Crystal, System, Theory, Remark, "Ea(from adsorbed state, 250 °C) in the Arrhenius rate law [eV]", Decadic logarithm of the rate coefficient in s⁻¹ for reaction out of the adsorbed state at 250 °C, "Decadic logarithm of the reverse reaction rate constant, k in s⁻¹, at 250 °C", "log10 of the forward rate per site in s⁻¹ at 250 °C, ignoring the reverse reaction"
"clean, unfunctionalized surface of amorphous Al₂O₃", "reaction aniline → NHPh* + H* (by N-H scission), at a gas pressure of 10 Pa, in a 1.11 nm² simulation cell", transition-state theory on optB88-vdW//r2SCAN+rVV10, r2SCAN+rVV10 missed its lab check on sticking probabilities; one patch of a glass that a learned potential made, 0.86, 5.0, 5.1, 4.3
methylated amorphous SiO₂ with 2.8 × 10¹⁴ Si-CH₃/cm² and 1.4 × 10¹⁴ OH/cm² (SiOCH model), "reaction Si(nBu)(OH)3 → C4H11O3Si* + H* (by O-H scission, opening one of the surface's Si-O bonds; Si(nBu)(OH)3 = butyltrihydroxysilane), at a gas pressure of 10 Pa, in a 1.45 nm² simulation cell", transition-state theory on rev-vdW-DF2//r2SCAN+rVV10, this method missed its lab check on sticking probabilities; one patch of a glass that a learned potential made; the slab may have a lower form, 0.89, 3.9, 2.4, -2.5